Calculated properties

formula  symmetry  method  closest U–F contact distance [Å]  closest Rb–F contact distance [Å]
URb3F7  Cm, No. 8  r2SCAN+U  2.23  2.73